Task: estimate the transition-state theory with Eckart tunneling on ωB97M-V//ωB97X-D3(BJ) result for gas-phase abstraction from AlF3 by CH3 to form AlF2 and CH3F.
Answer: log10 k at 100 °C (high-pressure limit, k in cm³ molecule⁻¹ s⁻¹) -39.3, log10 k at 200 °C (high-pressure limit, k in cm³ molecule⁻¹ s⁻¹) -33.5, log10 k at 300 °C (high-pressure limit, k in cm³ molecule⁻¹ s⁻¹) -29.8 and log10 k at 400 °C (high-pressure limit, k in cm³ molecule⁻¹ s⁻¹) -27.1

Task: estimate the transition-state theory with Eckart tunneling on PW6B95-D3(BJ)//ωB97X-D3(BJ) result for the vapor-phase conversion of MoF6 and Al(CH3)3 into Mo(CH3)F5 and Al(CH3)2F by exchange of ligands (remark: not checked against measurements).
Answer: log10 k at 100 °C (high-pressure limit, k in cm³ molecule⁻¹ s⁻¹) -14.3, log10 k at 200 °C (high-pressure limit, k in cm³ molecule⁻¹ s⁻¹) -14.3, log10 k at 300 °C (high-pressure limit, k in cm³ molecule⁻¹ s⁻¹) -14.2 and log10 k at 400 °C (high-pressure limit, k in cm³ molecule⁻¹ s⁻¹) -14.2